Computed values

The reaction [C4H9S]* + Cu(hfac)2 → hfac* + [C4H9S]Cu(hfac) (Cu(hfac)2 = bis(hexafluoroacetylacetonato)copper) at a full inhibitor layer of butanethiol (bound by BuSH → C4H9S* + ½ H2; 6.1 per nm²), less one molecule per cell, on bare Cu(111) surface (A = 1.48 nm², P = 10 Pa) was studied in transition-state theory on optB88-vdW//r²SCAN+rVV10 (remark: not checked against measurements; a surface atom is drawn up, over an unknown barrier; from a constrained structure, not a true saddle; the adsorbed precursor is ionized, so this holds only at about one per cell; with estimated vibrations), where its Arrhenius activation energy of the reaction from the adsorbed state (250 °C) equals 1.99 eV and its log10 of the rate constant of the reaction from the adsorbed state in s⁻¹ (250 °C) equals -5.2. The reaction O-H* + Hf(NEtMe)4 → O-Hf(NEtMe)3* + HNEtMe (Hf(NEtMe)4 = tetrakis(ethylmethylamido)hafnium) on amorphous HfO2 with 6.7 OH per nm² (1.19 nm² cell, gas at 10 Pa) was studied in transition-state theory on ωB97M-V//r²SCAN+rVV10 (remark: r2SCAN+rVV10 missed its lab check on sticking probabilities; an upper limit; crowded by its periodic images; includes a rearrangement of the surface; one patch of a glass that a learned potential made), where its Arrhenius activation energy of the reaction from the adsorbed state (250 °C) equals 0.04 eV and its log10 of the rate constant of the reaction from the adsorbed state in s⁻¹ (250 °C) equals 11.9. The reaction [C4H9S]* + TaCl5 → Cl* + [C4H9S]TaCl4 at a full inhibitor layer of butanethiol (bound by BuSH → C4H9S* + ½ H2; 6.1 per nm²) on bare W(110) surface (A = 1.48 nm², P = 10 Pa) was studied in transition-state theory on r²SCAN+rVV10 (remark: not checked against measurements; from a constrained structure, not a true saddle; with estimated vibrations), where its Arrhenius activation energy of the reaction from the adsorbed state (400 °C) equals 3.49 eV, its log10 of the prefactor of the reaction from the adsorbed state in s⁻¹ (400 °C) equals 12.1, its log10 of the rate constant of the reaction from the adsorbed state in s⁻¹ (400 °C) equals -14.0 and its log10 of the reaction probability per collision (400 °C) equals -26.7. Within transition-state theory on optB88-vdW//r²SCAN+rVV10, the reaction [C4H10O3Si]H* + RuO4 → [C4H10O3Si]ORuO2(OH)* at a full inhibitor layer of butyltrihydroxysilane (bound by Si(nBu)(OH)3 → SiC4H11O3* + ½ H2; 5.6 per nm²) on bare TiN(100) (1.78 nm² cell, gas at 10 Pa) (remark: not checked against measurements; with estimated vibrations) is found to have a Arrhenius activation energy of the reaction from the adsorbed state (250 °C) of 1.13 eV, a log10 of the rate constant of the reaction from the adsorbed state in s⁻¹ (250 °C) of -0.1, a log10 of the reverse rate constant in s⁻¹ (250 °C) of -5.7 and a log10 of the reaction probability per collision (250 °C) of -10.5. Within transition-state theory on HSE06-D3(BJ)//r²SCAN+rVV10, the reaction O-H* + Ni(dmap)2 → O-Ni(dmap)* + Hdmap (Ni(dmap)2 = bis(1-dimethylamino-2-propoxo)nickel) on amorphous SiO<sub>2</sub> surface with an OH density of 4.1 nm⁻² (A = 1.45 nm², P = 10 Pa) (remark: r2SCAN+rVV10 missed its lab check on sticking probabilities; a spin crossing wasn't calculated; a structure isn't fully relaxed; an unconfirmed saddle; its electronic state is in doubt; one patch of a glass that a learned potential made; the path was followed in a higher electronic state; the slab has a lower form; with estimated vibrations) is found to have a Arrhenius activation energy of the reaction from the adsorbed state (250 °C) of 0.29 eV, a log10 of the rate constant of the reaction from the adsorbed state in s⁻¹ (250 °C) of 7.0, a log10 of the reverse rate constant in s⁻¹ (250 °C) of 6.2 and a log10 of the reaction probability per collision (250 °C) of 0.0.